[SOGGA] CaRu2SO5 in Cm (remark: doubtful: it includes the strain energy of another functional's geometry): energy of mixing from CaRu2O6 and CaRu2S6 in the P-31m structure = 72.83 meV/atom